Sc2MoGa5 (space group I4mm), zirconium at the scandium position, 1 in 8 by HSEsol => density of states within about 0.4 eV of the Fermi level 0.337 states/eV per atom
hexagonal chromium disilicide by r2SCAN => energy of formation -0.24 eV per atom [measured: formation enthalpy = -77.4 kJ/mol, or -0.2674 eV/atom (298.15 K)]
Hf6PtSn (space group Pm-3), neutral Sn-on-Pt antisite, 32-atom cell by r2SCAN => mean outward shift of the defect site's first shell of neighbours 0.090 Å, largest shift of a host atom 0.095 Å
PtAg2 (space group P-3m1), (10-11) surface, 11.4 Å film by MGGAC => density of states within about 0.2 eV of the Fermi level 0.362 states/eV per atom
Ti6CoSe2 (space group P31m), neutral cobalt-on-titanium antisite defect (12-fold site), 27-atom cell by r2SCAN => mean outward shift of the defect site's first shell of neighbours -0.043 Å, largest shift of a host atom 0.148 Å
CaHf4Zn5(1 1 0) (space group P4/mmm), 4.7 Å film by HSE06 (remark: doubtful: it includes the strain energy of another functional's geometry) => surface energy 1.55 J/m²
Mg4YCu2 (space group R-3m) by r²SCAN+SOC => density of states within about 0.2 eV of the Fermi level 0.324 states/eV per atom
Ca2Y3S6 (space group C2/m), neutral Ca vacancy, 33-atom cell by HSE06 => density of states within about 0.4 eV of the Fermi level 0.148 states/eV per atom
AgCuIn2Te4 (space group I-42m) by r2SCAN => elastic constant C44 24.51 GPa, Poisson's ratio (Hill average) 0.327, longitudinal speed of sound in a polycrystal 3.423 km/s, transverse speed of sound in a polycrystal 1.734 km/s, elastic Debye temperature 182.2 K
Au4Ag2LiCd2 (space group Cm) by PET-OMAD-S (machine-learned potential) => transverse speed of sound in a polycrystal 1.513 km/s, elastic Debye temperature 197.6 K
ZrH2S2 (space group C2/m) by rev-vdW-DF2 => bulk modulus 17 GPa
Al2CO (space group I-42d), (110) surface, 4.7 Å film by GAM => electron affinity 4.03 eV
NbWSi2C4 (space group P3m1), neutral vacant silicon site (site 1 of 2), 32-atom cell, from the pure elements by PBEsol => defect formation energy 6.19 eV
Cd2MgZn3S6 (space group Pm) by vdW-DF3-opt1 (remark: doubtful: it includes the strain energy of another functional's geometry) => energy of mixing from CdZn2S3 and CdMg2S3 in the R3m structure 4.973 meV/atom
RbHS (space group P21/m), neutral H interstitial, 36-atom cell by HSE06 => calculated widest gap near the Fermi level 4.214 eV, calculated gap between filled and empty levels 0.000 eV
BaCaZn, thin film exposing the (110) face, about 11 Å thick by r2SCAN => density of states within about 0.2 eV of the Fermi level 0.952 states/eV per atom
SnGe9 (space group I-4m2), Bi substituting for Sn, 1 in 5 by r²SCAN+SOC (remark: doubtful: it includes the strain energy of another functional's geometry) => substitution energy 1.23 eV
TaNbMo2 (space group Cmm2) by rev-vdW-DF2 (remark: doubtful: it includes the strain energy of another functional's geometry) => energy of formation -0.07 eV per atom
Ca2Pt7GaSi3 (space group I-4m2), Bi substituting for Si (5-fold site), 1 in 6 by HISS => density of states within about 0.4 eV of the Fermi level 0.233 states/eV per atom
LiO (lithium peroxide) (space group C2/m), magnesium at the lithium position, 4.17% Mg by PBEsol => calculated gap between filled and empty levels 0.869 eV
Ca2MnSbO6 (space group P21/m), Fe substituting for Mn, 1 in 4 by HSE06 (remark: not the ground state) => calculated widest gap near the Fermi level 1.992 eV, calculated gap between filled and empty levels 1.992 eV, net spin moment of the cell 17 μB, largest spin moment on one atom 4.159 μB
MgSc4PdCu2(11-20) (space group R-3m), 7.0 Å film by PET-OMAD-S (machine-learned potential) => surface energy 1.16 J/m²
SnB2O3F2 (space group P31m), 2D slab, 1 layer by mBEEF (remark: doubtful: it includes the strain energy of another functional's geometry) => energy of formation -2.42 eV per atom
TiCo6Si6 (space group P-31m), Ga substituting for Si (site 1 of 3), 1 in 18 by PBEsol (remark: doubtful) => net spin moment of the cell 1.468 μB
SrAuSbTe3 (space group P21/m), (010) surface, 6.6 Å film by r2SCAN => surface energy 0.36 J/m²
CoAg3Cu2(1 1 0) (space group C2/m), 10.3 Å film by PBEsol => work function 4.37 eV
SrBiO3 (space group R3), neutral Li interstitial, 30-atom cell by WC => net spin moment of the cell 1 μB, largest spin moment on one atom 0.136 μB
Y6ZrO12 (space group R-3) by HSE06 => density of states within about 0.4 eV of the Fermi level 0.618 states/eV per atom
Al3B2P4As(0 1 0) (space group Cm), 5.3 Å film by PBEsol+D3(BJ) => work function 5.28 eV
Ni2Se3S, neutral S vacancy in a sheet, 36-atom cell, from the pure elements by PBEsol => defect formation energy 0.96 eV
MgSc2Zr (space group P4/mmm) by r²SCAN+SOC => density of states within about 0.4 eV of the Fermi level 1.009 states/eV per atom
HfPdNiAl(11-20) (space group P-6m2), 6.2 Å film by LDA (remark: doubtful: it includes the strain energy of another functional's geometry) => surface energy 2.37 J/m²